First-principles data

aluminum nitride (AlN), beryllium-titanium pair (Be_Al–Ti_Al), charge -1, spin 1/2, about Cs symmetry, nucleus: Al with 4 N at 1.87 to 1.92 Å, 3.26 Å from the atom with the most spin, mean of 2 alike; HSE06 (remark: the isotropic part lacks core polarization); principal ²⁷Al hyperfine value (smallest in size) 9.40 MHz; principal ²⁷Al hyperfine value (middle in size) 10.2 MHz; principal ²⁷Al hyperfine value (largest in size) 12.7 MHz
alpha-alumina (R-3c, rhombohedral), interstitial platinum, charge -1, spin 1/2, about C1 symmetry, nucleus: Al with 5 O at 1.79 to 2.07 Å, 2.31 Å from the atom with the most spin; HSE06 (remark: this charge is never the stable one; the isotropic part lacks core polarization); principal ²⁷Al hyperfine value (smallest in size) 107 MHz; principal ²⁷Al hyperfine value (middle in size) 107 MHz; principal ²⁷Al hyperfine value (largest in size) 125 MHz